ωB97X-D3(BJ) run on gaseous SiMe4⁺, doublet, cation of: tetramethylsilane finished: zero-point energy = 3.940 eV